Simulation summary

[rev-vdW-DF2] the reaction SiH4* + Br* → SiH3* + HBr* on Si-terminated tetragonal WSi2(112) precovered with 6.4 Br per nm², 1.24 nm² cell (remark: the layer has a lower arrangement that the search missed; the barrier may be too high, as the path starts above the reactants' lowest state; the surface itself rearranges; the layer rearranges into a higher form than its reference, and a lower one may exist): transition-state Si–H bond length for the bond being broken = 1.82 Å, forming H-Br bond distance at the TS = 1.87 Å, imaginary frequency of the transition state (magnitude, rigid slab) = 686 cm-1, net QTAIM charge on the adsorbate in the transition state = -0.27 e, ZPE correction to the forward barrier = -0.10 eV
[r2SCAN+rVV10//rev-vdW-DF2] reaction Si₃H₈* → SiH₃SiHSiH₃* + H* on Ru/Si-terminated CsCl-type RuSi(110) precovered with 12.3 O per nm², slab area 0.97 × 10⁻¹⁴ cm² per cell (remark: the same calculation in rev-vdW-DF2 missed its lab check on clean surfaces' barriers; the layer has a lower arrangement that the search missed; the barrier may be too high, as the path starts above the reactants' lowest state; the surface itself rearranges; counts from the reactant's rearranged layer; the top may be too high, as its layer is in a higher form than the reactant's; the search may have missed a lower arrangement of the layer; may include a further rebuilding of the surface; a lower path, on which other bonds change too, may exist; the clean surface was searched harder than the layer; it binds differently on the clean surface): transition-state energy relative to that on the clean surface, both referenced to the gas phase = 3.60 eV
[DFT (r2SCAN)] amorphous In-Ga-Zn oxide (In:Ga:Zn = 2:3:1), O atom (bonded to 2 In, 1 Ga and 1 Zn; 2.87 Å from the defect) at an O vacancy (charge +2; the missing O was bonded to 2 In, 1 Ga and 1 Zn; nearest metals In at 2.3 Å, Zn at 2.3 Å, In at 2.9 Å, Ga at 2.9 Å and Ga at 3.4 Å) (remark: not checked against measurements; a learned potential made the glass; without the cell's charged background, about 0.2 eV higher per unit of positive charge; with the core hole its sign may differ): O 1s XPS binding energy shift (initial-state approximation) referenced to the mean of all O sites in the defect-free film = 0.31 eV, change in the atom's initial-state O 1s binding energy on introducing the defect = 0.12 eV
[rev-vdW-DF2] hydroxylated α-Al₂O₃(11̄02) with terminal and bridging OH densities of 4.1 and 4.1 nm⁻² respectively, ordered monolayer of the aminosilane C12H29NSi (O-H* + R-SiMe2(NMe2) → O-SiMe2R* + HNMe2, R = octyl), coverage 2.05 molecules nm⁻², 1 per surface cell (remark: this kind of calculation missed its lab check): SAM thickness (uncoated surface's top atom to molecules' top atom, H atoms excluded) = 5.9 Å
[r2SCAN on HSE06 geometries] HfO2 (space group Pca21), La on Hf's site next to Zr on Hf's site, charge 0, spin 1/2, about C1 symmetry, nucleus: Hf with 7 O at 2.01 to 2.32 Å, 2.09 Å from the atom with the most spin (remark: a lower, rearranged state exists; the electron may be partly the host's own): spin-up minus spin-down electron count in the atom's Voronoi cell = -0.010 electrons
[optB88-vdW//rev-vdW-DF2] SiH₃N(CH₃)₂* → N(CH₃)₂* + SiH₃* step on a mixed Ni/Si-terminated NiSi(111) slab carrying 1.3 co-adsorbed iPr-amd per nm², 1.54 nm² cell, iPr-amd: N,N'-diisopropylacetamidinate (remark: the same calculation in rev-vdW-DF2 missed its lab check on clean surfaces' barriers; an adsorbed state may be short-lived; only an estimate, as no saddle converged): activation energy from the adsorbed reactant = 0.23 eV
[LAK on r2SCAN geometries] a-InZnO (In:Zn = 1:5), O atom (bonded to 4 Zn; 3.51 Å from the defect) at an O vacancy holding one H (charge +1; as H on metal; the missing O was bonded to 1 In and 3 Zn; nearest metals In at 2.0 Å, Zn at 2.1 Å, Zn at 2.3 Å, Zn at 3.1 Å and Zn at 3.2 Å) (remark: such values missed their lab check; a learned potential made the glass): ¹⁷O quadrupolar coupling constant C_Q = -2.81 MHz
[r2SCAN on HSE06 geometries] BN (space group F4̄3m, #216), substitutional oxygen on the nitrogen site next to a missing boron atom (ON–VB), charge 0, spin 1, about C3v symmetry, nucleus: N with 3 B at 1.51 to 1.52 Å, with the most spin, mean of 3 alike: ¹⁴N nuclear quadrupole coupling constant = 1.45 MHz, spin-up minus spin-down electron count in the atom's Voronoi cell = 0.522 electrons
[LAK on r2SCAN geometries] a-InGaO (In:Ga = 1:5), O atom (bonded to 1 In and 2 Ga; 2.66 Å from the defect) at an O vacancy (charge 0; the missing O was bonded to 3 Ga; nearest metals Ga at 1.5 Å, Ga at 1.7 Å, Ga at 1.9 Å, Ga at 3.6 Å and Ga at 3.6 Å) (remark: such values missed their lab check; a learned potential made the glass): ¹⁷O quadrupolar coupling constant C_Q = -5.71 MHz
[PBEsol ΔSCF on r2SCAN+rVV10 geometries] NH₂-terminated GaN(0001) with NH₃ replacing NH₂ on one in four of the top Ga atoms, C atom (in C5HF6O2, which has no bond to the surface; bonded to O and 2 C; one of 2 alike) of reacted hexafluoroacetylacetone (enol) (split into C5HF6O2 (with no bond to the surface) and H (on N)), coverage 0.95 × 10¹⁴ cm⁻² (remark: its lab check passed, but had no case like this; the slab has an unscreened polarization field; the slab's own field lowers the top's lines by roughly 0.2 eV against the substrate's; other products may be lower): C 1s binding energy (referenced to the vacuum level of the adsorbate-free surface, calibrated to one measured line) = 291.03 eV
[r2SCAN+rVV10] α-cristobalite SiO₂(101) with single silanols (one OH per surface Si) at 4.9 per nm², reaction O-SiH2I* + OH → O-SiH2(OH)* + I (ligand's substitution by a radical; following O-H* + SiH2I2 → O-SiH2I* + HI; the grafted Si is bonded to one O of the surface), slab model with a 1.63 nm² lateral cell (remark: not checked against measurements; no saddle was found; the products apart lie too high, without the free I atom's spin-orbit coupling): effective energy barrier including the desorption step (largest climb from any state to any later state) = 0.24 eV
[DFT (r2SCAN)] β-Ga2O3 (space group C2/m), Li on Ga's site next to Sn on Ga's site, in its lowest form at each charge (remark: not checked against measurements): relaxation volume for q = +1, E_F at the VBM = 8.1 Å³, charge-state +1 relaxation volume, Fermi level pinned to the conduction band edge = 15.3 Å³
[PBEsol ΔSCF on r2SCAN+rVV10 geometries] uncovered (111) face of iridium, surface Ir atom (bonded to H and 9 Ir; level with the adsorbate-free surface's top heavy atom; one of 4 alike) beside the adsorbed product of the step SiH3* → SiH2* + H* (earlier: SiH4 dissociates at its bond to H), coverage 0.98 × 10¹⁴ cm⁻² (remark: its lab check passed, but had no case like this; one H had left the Si atom beforehand, which the equation doesn't show; the product may have lower forms): Ir 4f7/2 core-level binding energy (CLBE, Fermi-level reference, aligned to one measured peak) = 60.37 eV, Ir 4f7/2 relative binding energy (substrate line set to zero) = -0.44 eV
[ωB97M-V/C-PCM//B3LYP-D4] aqueous-phase oxidation of Ga(OH)₂(H₂O)-AsH₂ (a model cluster for GaAs) with H₂O₂ at the Ga-As bond, concerted oxidation pathway, an alternative to the lowest one located, 6 additional explicit waters, etchant concentration 1 mol/L (remark: this method missed its lab check; a closed shell was kept, though an open one is lower; probably too high, as this functional overestimates saddles with a long O-O bond; the metal has fewer neighbors than in many solids, so may react far more easily than its film; the metal may hold too few waters; ωB97M-V's barriers on metals are below measured ones): Gibbs free energy of activation ΔG‡ at 25 °C for the greatest climb from the reactants or any previously reached minimum = 135.6 kJ mol⁻¹
[r2SCAN with HSE06 band edges] zinc-blende ZnS (space group F4̄3m, #216), substitutional carbon on the zinc site (CZn) (remark: the host's gap may be too narrow): (2+/+) level relative to the valence band maximum = 0.74 eV, (2+/+) level's depth below the conduction band minimum = 2.64 eV, (+/0) level relative to the valence band maximum = 1.90 eV, (+/0) level's depth below the conduction band minimum = 1.48 eV, (0/-) level relative to the valence band maximum = 2.22 eV, (0/-) level's depth below the conduction band minimum = 1.15 eV
[DD-PBE0 on HSE06 geometries] rutile TiO2 (space group P42/mnm), Ru on Ti's site, charge 0, spin 1, about D2h symmetry, nucleus: O with 3 Ti at 1.91 to 1.99 Å, 5.39 Å from the atom with the most spin, mean of 4 alike: ¹⁷O hyperfine coupling (A_xx + A_yy + A_zz)/3 = -0.22 MHz, ¹⁷O anisotropic hfi parameter (A∥ − a)/2 = -0.27 MHz, spin-up minus spin-down electron count in the atom's Voronoi cell = 0.003 electrons